First-principles data

compound; space group; method; result; measured
Mg2Y2HgAu3; I4mm, no. 107; r2SCAN; "density 10.09 g/cm³; mean distance to the nearest neighbour 2.949 Å; lattice constant a 4.866 Å; lattice constant c 14.15 Å; mean distance from the Hg site to its 9 nearest neighbours 3.061 Å"; -
Ba3MgZn2Cu6; C2/m, no. 12; r2SCAN; "density 5.679 g/cm³; mean distance to the nearest neighbour 2.669 Å; lattice constant a 7.594 Å; lattice constant b 13.15 Å; lattice constant c 6.090 Å; β of the conventional cell 114.3 °"; -
Pt3Pd6TlCd2; C2/m, no. 12; r2SCAN; "density 14.15 g/cm³; mean distance to the nearest neighbour 2.801 Å; lattice constant a 9.628 Å; lattice constant b 5.795 Å; lattice constant c 6.969 Å; β of the conventional cell 93.65 °"; -
LaHgO6I; P312; r2SCAN; "density 6.931 g/cm³; mean distance to the nearest neighbour 2.002 Å; lattice constant a 5.596 Å; lattice constant c 4.969 Å; mean distance from the La site to its 6 nearest neighbours 2.453 Å"; -
Hf2NbAlC4; Pmmm, no. 47; PBEsol; "density 9.572 g/cm³; mean distance to the nearest neighbour 2.231 Å; lattice constant a 3.195 Å; lattice constant b 4.461 Å; lattice constant c 6.390 Å; mean distance from the Nb site to its 6 nearest neighbours 2.235 Å"; -
RbLi2ScP2; P-3m1, no. 164; HSE06; "density 2.757 g/cm³; mean distance to the nearest neighbour 2.645 Å; lattice constant a 4.134 Å; lattice constant c 8.392 Å; mean distance from the P site to its 3 nearest neighbours 2.393 Å"; -
Cu2CoSiSe4; I-42m, no. 121; PBEsol; "density 5.513 g/cm³; mean distance to the nearest neighbour 2.341 Å; lattice constant a 5.415 Å; lattice constant c 10.89 Å; mean distance from the Si site to its 4 nearest neighbours 2.333 Å"; Cu2CoSiSe4 (orthorhombic, Pmn21): density 5.32 g/cm³ (calculated from X-ray cell)
TeSe; C2, no. 5; PBEsol; "density 6.140 g/cm³; mean distance to the nearest neighbour 2.669 Å; lattice constant a 13.28 Å; lattice constant b 4.159 Å; lattice constant c 7.237 Å; β of the conventional cell 123.0 °"; -